Simulation summary

rutile SnO2 (space group P42/mnm), interstitial Cu, charge +2, 1 unpaired electron, no free-carrier scattering, 1e20 defects/cm³ | r²SCAN + T-matrix and Boltzmann transport (remark: this method missed its lab check on dopants that give free carriers; the defect's scattering is probably a little low; leaves out scattering by the defect's spin or reorientation) | average inverse relaxation time for phonon-defect scattering at 1.5 THz: 3.8 ns⁻¹ | average inverse relaxation time for phonon-defect scattering at 2 THz: 15 ns⁻¹ | average inverse relaxation time for phonon-defect scattering at 3 THz: 83 ns⁻¹ | average inverse relaxation time for phonon-defect scattering at 4 THz: 96 ns⁻¹ | average inverse relaxation time for phonon-defect scattering at 6 THz: 130 ns⁻¹ | average inverse relaxation time for phonon-defect scattering at 8 THz: 110 ns⁻¹
wurtzite zinc oxide, Na_i, +1 charge state, 1 × 10²⁰ defects per cm³, excluding phonon scattering by free carriers | PBEsol (partly with r²SCAN force constants) + T-matrix and Boltzmann transport (remark: the same calculation in r2SCAN missed its lab check on dopants that give free carriers; the defect's scattering is probably a little low; the longest shear waves are probably too slow) | average inverse relaxation time for phonon-defect scattering at 0.5 THz: 0.042 ns⁻¹ | average inverse relaxation time for phonon-defect scattering at 1 THz: 0.62 ns⁻¹
B1 magnesium oxide, Hf_Mg, 1 × 10²⁰ cm⁻³ defects in the +1 charge state, 1 unpaired electron each, excluding scattering by free carriers | HSE06 (partly with r²SCAN force constants) + T-matrix and Boltzmann transport (remark: the same calculation in r2SCAN missed its lab check on dopants that give free carriers; the defect's scattering is probably a little low; leaves out scattering by the defect's spin or reorientation) | average inverse relaxation time for phonon-defect scattering at 2 THz: 6.2 ns⁻¹ | average inverse relaxation time for phonon-defect scattering at 3 THz: 75 ns⁻¹ | average inverse relaxation time for phonon-defect scattering at 4 THz: 420 ns⁻¹ | average inverse relaxation time for phonon-defect scattering at 6 THz: 140 ns⁻¹ | average inverse relaxation time for phonon-defect scattering at 8 THz: 89 ns⁻¹ | average inverse relaxation time for phonon-defect scattering at 12 THz: 160 ns⁻¹
β-Si3N4 (space group P63/m), Bi on Si's site, charge -1, Bi relaxed off the site, like an interstitial beside a vacancy, no free-carrier scattering, 1e20 defects/cm³ | HSE06 (partly with r²SCAN force constants) + T-matrix and Boltzmann transport (remark: the same calculation in r2SCAN missed its lab check on dopants that give free carriers; the defect's scattering is probably a little low; this method makes the pure crystal's conductivity far too high) | average inverse relaxation time for phonon-defect scattering at 2 THz: 32 ns⁻¹ | average inverse relaxation time for phonon-defect scattering at 3 THz: 120 ns⁻¹ | average inverse relaxation time for phonon-defect scattering at 4 THz: 200 ns⁻¹ | average inverse relaxation time for phonon-defect scattering at 6 THz: 140 ns⁻¹ | average inverse relaxation time for phonon-defect scattering at 8 THz: 200 ns⁻¹ | average inverse relaxation time for phonon-defect scattering at 12 THz: 170 ns⁻¹